Q: What does rev-vdW-DF2 give for Sc(CH3NCH2) adsorbed on the ScSi (010) face terminated by scandium and silicon (c axis shortest, b axis longest)?
A: The shortest bond from adsorbate Sc to surface Si is 2.59 Å, the shortest bond from adsorbate Sc to surface Sc is 3.28 Å, the shortest bond from adsorbate C to surface Sc is 2.46 Å, the shortest bond from adsorbate N to surface Sc is 2.21 Å, the Sc-C bond length within the adsorbate is 2.23 Å and the longest C-H bond length within the adsorbate is 1.12 Å.